W at the Nb position (site 1 of 5) in RhMoNb₁₄ (P4/mmm, #123) (on 1 of 28 sublattice sites) was studied in BEEF-vdW (remark: doubtful: it includes the strain energy of another functional's geometry), where its substitutional energy equals -0.04 eV.